Calculated properties

gallium arsenide, C_As–As_Ga pair, C3v-symmetric defect, net charge +1 by RPBE at r2SCAN's lattice → bond length C-As (at the defect, 64-site cell, one k-point) 2.027 Å